Calculations on RhGa2Al6 in P-62m with DFT-PBEsol yield an electronic density of states near the Fermi level (within about 0.2 eV) of 0.270 states/eV per atom, a G_H of 43.10 GPa, a modulus of elasticity (Hill average) of 111.7 GPa, a single-crystal elastic constant C11 of 180.3 GPa, a single-crystal elastic constant C12 of 55.33 GPa and a single-crystal elastic constant C13 of 69.98 GPa. With BLYP, we obtain for Hf3SiC in Cmcm (-1.6% biaxial strain in the (001) plane) an electronic density of states near the Fermi level (within about 0.2 eV) of 0.547 states/eV per atom. Calculations on V5Ga2C3 in R-3m with DFT-PBEsol yield an electronic density of states near the Fermi level (within about 0.2 eV) of 0.517 states/eV per atom. With DFT-r2SCAN, we obtain for Sc4IrPt2Zn in R-3m an electronic density of states near the Fermi level (within about 0.2 eV) of 0.490 states/eV per atom. With DFT-PBEsol, we obtain for MoN in Pnma (-0.8% uniaxial strain along [001]) an electronic density of states near the Fermi level (within about 0.2 eV) of 0.417 states/eV per atom, a strain energy E_s of 0.856 meV atom⁻¹ and a σ (uniaxial, tension positive) of -3.604 GPa. Calculations on WTa2VC3 in R3m with AM05 yield an electronic density of states near the Fermi level (within about 0.2 eV) of 0.427 states/eV per atom. With rev-vdW-DF2, we obtain for VPtSe4 in C2/m an electronic density of states near the Fermi level (within about 0.2 eV) of 0.424 states/eV per atom, a spin polarization near E_F of 62.00 % and a maximum local spin moment of 1.283 Bohr magnetons. Calculations on Zr2HgGa in P4/mmm with DFT-PBEsol yield an electronic density of states near the Fermi level (within about 0.2 eV) of 0.730 states/eV per atom and an average electron speed at the Fermi level of 4.064 10⁵ m/s. With DFT-PBEsol, we obtain for Sc2AuTl in P4/mmm an electronic density of states near the Fermi level (within about 0.2 eV) of 0.858 states/eV per atom, an average electron speed at the Fermi level of 3.308 10⁵ m/s, a G_H of 31.18 GPa, a modulus of elasticity (Hill average) of 83.75 GPa, a single-crystal elastic constant C11 of 116.1 GPa and a single-crystal elastic constant C12 of 72.36 GPa. Calculations on Zr3Fe2Cu in Cmmm ((001) in-plane biaxial strain of +2%) with DFT-r2SCAN yield an electronic density of states near the Fermi level (within about 0.2 eV) of 0.600 states/eV per atom, a strain energy E_s of 11.32 meV atom⁻¹ and a mean biaxial stress (tension positive) of 5.535 GPa. With DFT-HSE06, we obtain for Ti2ZrSe5Te in P3m1 ((0001) in-plane biaxial strain of -3%) an electronic density of states near the Fermi level (within about 0.2 eV) of 0.146 states/eV per atom. Calculations on LaNi2GeSb in P4/nmm with PBEsol+SOC yield an electronic density of states near the Fermi level (within about 0.2 eV) of 0.504 states/eV per atom. Calculations on NbV5 in Cmmm ((001) in-plane biaxial strain of -1%) with DFT-r2SCAN yield an electronic density of states near the Fermi level (within about 0.2 eV) of 1.617 states/eV per atom, a strain energy E_s of 2.365 meV atom⁻¹ and a mean biaxial stress (tension positive) of -2.637 GPa. With r2SCAN-L, we obtain for Ta4Ti3 in P6/mmm an electronic density of states near the Fermi level (within about 0.2 eV) of 1.713 states/eV per atom. With DFT-PBEsol, we obtain for Ru2NiCu5 in P3m1 an electronic density of states near the Fermi level (within about 0.2 eV) of 0.832 states/eV per atom. Calculations on Zn4S2SeTe in P4/mmm with rSCAN yield an electronic density of states near the Fermi level (within about 0.2 eV) of 0.173 states/eV per atom. Calculations on HfSnS2Te2 in P-3m1 with r2SCAN+D3(BJ) yield an electronic density of states near the Fermi level (within about 0.2 eV) of 0.168 states/eV per atom. With DFT-r2SCAN, we obtain for ZrPdSi in P63mc an electronic density of states near the Fermi level (within about 0.2 eV) of 0.252 states/eV per atom, a G_H of 73.13 GPa, a modulus of elasticity (Hill average) of 189.5 GPa, an energy relative to the Pnma phase of 130.3 meV atom⁻¹, a Poisson's ratio ν_H in the Hill approximation of 0.296 and a longitudinal wave speed c_L in a polycrystal of 5.874 km s⁻¹. Calculations on CaPtPdGe2 in I-4m2 (with the lattice vectors of CaCoPdGe2) with DFT-HSE06 yield an electronic density of states near the Fermi level (within about 0.2 eV) of 0.418 states/eV per atom. With DFT-PBEsol, we obtain for Ga5NAs2Sb2 in R3m an electronic density of states near the Fermi level (within about 0.2 eV) of 0.141 states/eV per atom. With DFT-r2SCAN, we obtain for MgTlO6Br in P312 an electronic density of states near the Fermi level (within about 0.2 eV) of 0.427 states/eV per atom, a G_H of 48.16 GPa, a modulus of elasticity (Hill average) of 128.4 GPa, a single-crystal elastic constant C11 of 235.5 GPa, a single-crystal elastic constant C12 of 106.0 GPa and a single-crystal elastic constant C13 of 75.20 GPa. With DFT-PBEsol, we obtain for V7Cu in I4/mmm an electronic density of states near the Fermi level (within about 0.2 eV) of 1.179 states/eV per atom, a G_H of 53.32 GPa, a modulus of elasticity (Hill average) of 146.6 GPa, a single-crystal elastic constant C11 of 274.4 GPa, a single-crystal elastic constant C12 of 156.8 GPa and a single-crystal elastic constant C13 of 154.3 GPa. With DFT-HSE06, we obtain for AgSn2InTe4 in P2/m ((100) in-plane biaxial strain of -1.5%) an electronic density of states near the Fermi level (within about 0.2 eV) of 0.344 states/eV per atom. With MN12-SX, we obtain for YRu in Pm-3m an electronic density of states near the Fermi level (within about 0.2 eV) of 0.460 states/eV per atom and an average electron speed at the Fermi level of 9.938 10⁵ m/s.